DFT results

| formula | system | theory | remark | result |
|---|---|---|---|---|
| reaction Ir(C2H4)2(acac)* → Ir(C2H4)2* + acac* on Ir(211) precovered with 6.6 CH3 per nm² | 1.82 nm² cell, acac: acetylacetonate | RPBE//rev-vdW-DF2 | the barrier may be far too high, as the path may not begin at the reactant's lowest pose; any barrier to entering the layer is left out; DFT didn't follow the whole path | TS energy vs. gas-phase reactant 4.01 eV |
| the reaction Co(CH2CHCH2)(CO)3* → Co(CH2CHCH)(CO)3* + H* on Co/Si-terminated CoSi(100) precovered with 5.1 CH3 per nm² | 1.56 nm² cell | RPBE//rev-vdW-DF2 | - | TS energy vs. gas-phase reactant 1.55 eV; E$_{TS}$(covered) − E$_{TS}$(clean), both relative to the gas phase 1.44 eV |